DFT results

| compound | symmetry | case | method | mean lattice thermal conductivity at 500 K by the Boltzmann equation in r2SCAN [W/(m K)] | lattice thermal conductivity in its worst direction at 500 K by the Boltzmann equation in r2SCAN [W/(m K)] | ratio of the best direction's lattice thermal conductivity to the worst's at 500 K by the Boltzmann equation in r2SCAN | mean width of the phonons, as a share of their frequency, at 500 K by the Boltzmann equation in r2SCAN [%] |
|---|---|---|---|---|---|---|---|
| Al4GeSiAs4 | No. 160 | temperature: 500 | Boltzmann equation in r²SCAN | 39.52 | 31.77 | 1.37 | 0.51 |